Simulation summary

Task: estimate the r2SCAN result for Sr2(BO3)Br (P-3m1).
Answer: pressure coefficient of the band gap dE_g/dP 12.3 meV/GPa, calculated band gap volume deformation potential -0.63 eV, calculated a_V (lowest direct gap) -0.63 eV and bulk modulus B 50.7 GPa